capture of a free electron by vapor-phase CH$_2$NH$_2$ with dissociation to NH$_2$⁻ + CH$_2$, parent molecule: aminomethyl radical by CCSD(T)//ωB97X-D3(BJ) (remark: not checked against measurements) -> thermodynamic energy threshold E$_{thr}$ at 0 K 3.56 eV
gas-phase SH⁺ formation via e⁻ + AlCl2(SH) → AlCl2 + SH⁺ + 2e⁻ by CCSD(T)//ωB97X-D3(BJ) (remark: not checked against measurements) -> thermodynamic energy threshold E$_{thr}$ at 0 K 14.35 eV
gas-phase ion-pair formation e⁻ + ZnMe(CF3) → ZnMe⁺ + CF3⁻ + e⁻ by B2GP-PLYP-D3(BJ)//ωB97X-D3(BJ) (remark: not checked against measurements) -> thermodynamic energy threshold E$_{thr}$ at 0 K 8.72 eV
electron-induced loss of a singly charged hydrogen cation from gas-phase AsHF leaving neutral AsF and 2 free electrons by r²SCAN-D4//ωB97X-D3(BJ) (remark: not checked against measurements) -> thermodynamic energy threshold E$_{thr}$ at 0 K 16.38 eV
capture of a free electron by vapor-phase SiH$_2$(CO) with dissociation to SiH$_2$⁻ + CO by PBE0-D3(BJ)//ωB97X-D3(BJ) (remark: not checked against measurements) -> thermodynamic energy threshold E$_{thr}$ at 0 K 0.11 eV
loss of H⁻ from CH$_2$FCH$_2$F on gas-phase electron attachment to leave neutral CH$_2$FCHF, parent molecule: 1,2-difluoroethane by r²SCAN-D4//ωB97X-D3(BJ) (remark: not checked against measurements) -> thermodynamic energy threshold E$_{thr}$ at 0 K 3.27 eV
the gas-phase dissociative ionization e⁻ + HfClBr → HfBr + Cl⁺ + 2 e⁻ by CCSD(T)//ωB97X-D3(BJ) (remark: not checked against measurements) -> thermodynamic energy threshold E$_{thr}$ at 0 K 18.10 eV
gas-phase ion-pair formation e⁻ + Si(vinyl)Cl2 → Si(vinyl)Cl⁺ + Cl⁻ + e⁻ by B2GP-PLYP-D3(BJ)//ωB97X-D3(BJ) (remark: not checked against measurements) -> thermodynamic energy threshold E$_{thr}$ at 0 K 8.14 eV
the gas-phase dissociative ionization e⁻ + SiF2BrI → SiF2Br⁺ + I + 2 e⁻ by r²SCAN-D4//ωB97X-D3(BJ) (remark: not checked against measurements) -> thermodynamic energy threshold E$_{thr}$ at 0 K 11.67 eV
gas-phase dissociative electron attachment e⁻ + SiH3(NMe2) → SiH2(NMe2) + H⁻ by r²SCAN-D4//ωB97X-D3(BJ) (remark: not checked against measurements) -> thermodynamic energy threshold E$_{thr}$ at 0 K 2.88 eV
electron-attachment-induced fragmentation of vapor-phase GeBr$_2$I$_2$ into GeBr$_2$I⁻ and neutral I by ωB97M-V//ωB97X-D3(BJ) (remark: not checked against measurements) -> thermodynamic energy threshold E$_{thr}$ at 0 K -1.58 eV
the gas-phase dissociative ionization e⁻ + WCp(CO)(NO) → WCp(NO)⁺ + CO + 2 e⁻ by ωB97M-V//ωB97X-D3(BJ) (remark: not checked against measurements; far from the other functionals; the double hybrid and the other functionals disagree; a ground state's spin is unsure; spin-contaminated) -> thermodynamic energy threshold E$_{thr}$ at 0 K 8.80 eV
H⁻ + Fe(CO)⁺ ion-pair channel of gas-phase FeH(CO) under electron impact by ωB97M-V//ωB97X-D3(BJ) (remark: not checked against measurements; unsure, as CCSD(T) disagrees) -> thermodynamic energy threshold E$_{thr}$ at 0 K 8.81 eV
loss of I⁻ from WO$_2$I$_2$ on gas-phase electron attachment to leave neutral WO$_2$I by ωB97M-V//ωB97X-D3(BJ) (remark: not checked against measurements) -> thermodynamic energy threshold E$_{thr}$ at 0 K 0.13 eV
electron ionization of gaseous RuH$_2$(PF$_3$)$_2$ with neutral loss of RuH$_2$(PF$_3$) to leave PF$_3$⁺ and 2 free electrons by ωB97M-V//ωB97X-D3(BJ) (remark: not checked against measurements) -> thermodynamic energy threshold E$_{thr}$ at 0 K 13.02 eV
the gas-phase dissociative electron attachment e⁻ + GaCpMe → GaMe + Cp⁻ by CCSD(T)//ωB97X-D3(BJ) (remark: not checked against measurements) -> thermodynamic energy threshold E$_{thr}$ at 0 K -0.57 eV
electron-attachment-induced fragmentation of vapor-phase HOF into OH⁻ and neutral F by B2GP-PLYP-D3(BJ)//ωB97X-D3(BJ) (remark: not checked against measurements) -> thermodynamic energy threshold E$_{thr}$ at 0 K 0.11 eV
gas-phase dissociative ionization e⁻ + Me2S2 → SMe⁺ + SMe + 2 e⁻, parent molecule: dimethyl disulfide by r²SCAN-D4//ωB97X-D3(BJ) (remark: not checked against measurements) -> thermodynamic energy threshold E$_{thr}$ at 0 K 11.71 eV
gas-phase dissociative electron attachment e⁻ + GeH3(SiMe3) → GeH2(SiMe3) + H⁻ by B2GP-PLYP-D3(BJ)//ωB97X-D3(BJ) (remark: not checked against measurements) -> thermodynamic energy threshold E$_{thr}$ at 0 K 2.86 eV
the gas-phase dissociative electron attachment e⁻ + WCl → W⁻ + Cl by B2GP-PLYP-D3(BJ)//ωB97X-D3(BJ) (remark: not checked against measurements) -> thermodynamic energy threshold E$_{thr}$ at 0 K 3.31 eV
loss of Br⁻ from BBrI on gas-phase electron attachment to leave neutral BI by ωB97M-V//ωB97X-D3(BJ) (remark: not checked against measurements) -> thermodynamic energy threshold E$_{thr}$ at 0 K -0.42 eV
the gas-phase dissociative electron attachment e⁻ + MoF2Cl3 → MoF2Cl2 + Cl⁻ by ωB97M-V//ωB97X-D3(BJ) (remark: not checked against measurements) -> thermodynamic energy threshold E$_{thr}$ at 0 K -1.43 eV
gas-phase dissociative ionization e⁻ + Mg(EtCp) → Mg + EtCp⁺ + 2 e⁻ by PBE0-D3(BJ)//ωB97X-D3(BJ) (remark: not checked against measurements; a ground state's spin is unsure) -> thermodynamic energy threshold E$_{thr}$ at 0 K 9.69 eV
the gas-phase dissociative electron attachment e⁻ + SnHBr2 → SnHBr⁻ + Br by B2GP-PLYP-D3(BJ)//ωB97X-D3(BJ) (remark: not checked against measurements) -> thermodynamic energy threshold E$_{thr}$ at 0 K 0.47 eV
electron-attachment-induced fragmentation of vapor-phase ZrFCl into ZrF⁻ and neutral Cl by ωB97M-V//ωB97X-D3(BJ) (remark: not checked against measurements) -> thermodynamic energy threshold E$_{thr}$ at 0 K 4.33 eV
gas-phase dissociative ionization e⁻ + Zn(acac)2 → Zn(acac)⁺ + acac + 2 e⁻, acac: acetylacetonato by B2GP-PLYP-D3(BJ)//ωB97X-D3(BJ) (remark: not checked against measurements) -> thermodynamic energy threshold E$_{thr}$ at 0 K 11.19 eV
electron-induced loss of a singly charged chlorine cation from gas-phase GeClBr$_3$ leaving neutral GeBr$_3$ and 2 free electrons by r²SCAN-D4//ωB97X-D3(BJ) (remark: not checked against measurements) -> thermodynamic energy threshold E$_{thr}$ at 0 K 16.57 eV
electron-induced loss of a singly charged hydrogen cation from gas-phase Si(O)H$_2$ leaving neutral Si(O)H and 2 free electrons by r²SCAN-D4//ωB97X-D3(BJ) (remark: not checked against measurements) -> thermodynamic energy threshold E$_{thr}$ at 0 K 16.93 eV
electron-induced loss of a singly charged chlorine cation from gas-phase Al(SiH$_3$)Cl$_2$ leaving neutral Al(SiH$_3$)Cl and 2 free electrons by CCSD(T)//ωB97X-D3(BJ) (remark: not checked against measurements) -> thermodynamic energy threshold E$_{thr}$ at 0 K 17.91 eV
gas-phase ion-pair formation e⁻ + AlH3(PMe3) → AlH3⁻ + PMe3⁺ + e⁻ by ωB97M-V//ωB97X-D3(BJ) (remark: not checked against measurements) -> thermodynamic energy threshold E$_{thr}$ at 0 K 8.60 eV
F⁻ + CF$_3$CHFCHF⁺ ion-pair channel of gas-phase CF$_3$CHFCHF$_2$ under electron impact, parent molecule: 1,1,1,2,3,3-hexafluoropropane by ωB97M-V//ωB97X-D3(BJ) (remark: not checked against measurements) -> thermodynamic energy threshold E$_{thr}$ at 0 K 10.57 eV
electron-induced loss of a singly charged hydrogen cation from gas-phase SnH$_3$(SiH$_3$) leaving neutral SnH$_2$(SiH$_3$) and 2 free electrons by PBE0-D3(BJ)//ωB97X-D3(BJ) (remark: not checked against measurements) -> thermodynamic energy threshold E$_{thr}$ at 0 K 16.66 eV